Computed values

When Al₂O₃ (R3̄) (+1% uniaxial strain along [0001]) is calculated with GGA-PBEsol, the unit-cell edge length a is 4.810 Å, the lattice constant c is 13.57 Å, the calculated density is 3.735 g/cc, the mean nearest-neighbour distance is 1.856 Å, the shortest O nearest-neighbour distance is 1.839 Å and the maximum first-shell O–neighbour separation r_max is 2.008 Å. When unstrained Al2O3 (phase not stated) is measured, the density is 3.9 g/cm³ (fiber).